Calculated properties

- HfMoC2 [R3m], interstitial He (He_i): r²SCAN binding energy of a single interstitial He atom -3.78 eV, partial atomic volume of a single added He atom 3.9 Å³, change in total magnetization of the cell upon insertion of one He atom 0.00 μ_B